Simulation summary

Q: What does r2SCAN meta-GGA give for Sn3InTe4 in P4/mmm?
A: The lattice constant a is 4.472 Å and the lattice constant c is 12.74 Å.